Task: estimate the RPBE result for F at the Σ = 9 (114)[1-10] symmetric tilt grain boundary in fcc Rh (0.82 solute atoms per nm²) (remark: the same calculation in r2SCAN missed its lab check).
Answer: segregation energy at the most stable site, relative to the most stable site in bulk Rh (negative = bound) -0.77 eV

Task: estimate the DFT-r2SCAN result for Cu diffusion along the coincidence interface of Rh(111) with Si-terminated 3C-SiC(111) (matched at 4:3 surface cells, rotated by 30°, SiC strained by 0.7% and 0.7%) (remark: this method missed its lab check; an idealized interface; may depend on the cell's width).
Answer: segregation energy from the Rh lattice interior, most stable bulk site as reference (negative = stable segregation) -0.23 eV